Calculated properties

GaAs (F-43m) with Hf on 3.12% of the Ga sites (6.9×10²⁰ cm⁻³), periodic array of neutral dopants, at the undoped r2SCAN lattice, no spin-orbit coupling by r2SCAN (remark: not checked against measurements; dopant states pin the Fermi level, so the carrier count is an estimate) -> mean energy of the lowest majority-spin Hf d level in the conduction band (above the valence band edge) 1.43 eV, bottom of the lowest majority-spin Hf d level in the conduction band (above the valence band edge) 1.31 eV, top of the lowest majority-spin Hf d level in the conduction band (above the valence band edge) 1.58 eV, filling of the lowest majority-spin Hf d level in the conduction band 45 %, share on Hf of the lowest majority-spin Hf d level in the conduction band 60 %